Computed values

BaBi2F8 [C2/m] was studied in r²SCAN (remark: elastically unstable), where its density ρ equals 7.04 g/cc.
Ba2In6Ge3 [P-62m] was studied in r²SCAN (remark: elastically unstable), where its density ρ equals 6.29 g/cc.
KCuUS3 [Cmcm] was studied in r²SCAN, where its density ρ equals 5.04 g/cc.
Within r²SCAN, TlSc(SO4)2 [P-3m1] is found to have a density ρ of 3.84 g/cc.
Within r²SCAN, Sr2Pd4Bi3As [P-4m2] is found to have a density ρ of 8.92 g/cc.
BiAlS3 [Ama2] was studied in r2SCAN+rVV10 (remark: elastically unstable), where its density ρ equals 4.30 g/cc.
Within r²SCAN, La2PdPt3Al4 [P-4m2] (remark: elastically unstable) is found to have a density ρ of 9.16 g/cc.
Within r²SCAN, dicalcium stannate [P4_2/ncm] is found to have a density ρ of 4.60 g/cc.
Within r2SCAN+U, Sr2GaMoO6 [P2_1/c] is found to have a density ρ of 5.99 g/cc.
Within r2SCAN+rVV10, GaSiTe3 [C2/m] (remark: elastically unstable) is found to have a density ρ of 5.18 g/cc.
Within r²SCAN, ThCr2Si2-type PuCo2Si2 is found to have a density ρ of 9.47 g/cc.
Within r2SCAN+rVV10, C32H24N2O14Rh2 [P-1] is found to have a density ρ of 1.82 g/cc.
Ni3Pt [I4/mmm] was studied in r²SCAN, where its density ρ equals 13 g/cc.
Within r²SCAN, InNbS2 [P-6m2] is found to have a density ρ of 5.60 g/cc.
NH4NiGa2(PO4)3·2H2O [C2/c] was studied in r2SCAN+U, where its density ρ equals 3.13 g/cc.
CeRh2Sn2 [P4/nmm] was studied in r²SCAN, where its density ρ equals 9.00 g/cc.
Within r²SCAN, Mg2Zn3Ga [Fmmm] is found to have a density ρ of 5.13 g/cc.
Within r²SCAN, Ca2Pt4Sn3Sb [P-4m2] is found to have a density ρ of 9.85 g/cc.
Mg2PtAg [P4/mmm] was studied in r²SCAN (remark: elastically unstable), where its density ρ equals 8.70 g/cc.
NiRh5Al6 [Immm] was studied in r²SCAN, where its density ρ equals 7.81 g/cc.
Within r2SCAN+rVV10, BaAgAuTe2 [Cmme] (remark: elastically unstable) is found to have a density ρ of 7.79 g/cc.
Within r²SCAN, Ba2Zn(BO3)2 [R-3m] (remark: elastically unstable) is found to have a density ρ of 5.53 g/cc.
Bi4CrS7 [C2/m] was studied in r²SCAN, where its density ρ equals 6.27 g/cc.
Within r2SCAN+rVV10, Ba2PtAs3 [Fmmm] is found to have a density ρ of 7.09 g/cc.
In2Ga2Sn [C2/m] was studied in r²SCAN, where its density ρ equals 6.71 g/cc.
Within r²SCAN, Ba3AgGa2 [Cmmm] is found to have a density ρ of 5.39 g/cc.
Within r2SCAN+rVV10, C14H6Ag2N2O10U [P-1] is found to have a density ρ of 3.51 g/cc.
Within r²SCAN, V2Pt [Fmmm] is found to have a density ρ of 11.7 g/cc.
Within r2SCAN+U+rVV10, K3NaFeCl6 [C2/m] (remark: elastically unstable) is found to have a density ρ of 2.20 g/cc. In the lab, K3NaFeCl6 (rinneite, R-3c) shows a density of 2.347 g/cm³.
Within r2SCAN+U+rVV10, NH4NiPO4·H2O [Pmn2_1] is found to have a density ρ of 2.77 g/cc. Measurements on it find a density of 2.7 g/cm³ (orthorhombic).
Within r2SCAN+rVV10, AgSbO(SeO3)2 [Cmcm] is found to have a density ρ of 5.55 g/cc.
Sb3Te2 [R-3m] was studied in r2SCAN+rVV10 (remark: elastically unstable), where its density ρ equals 6.60 g/cc.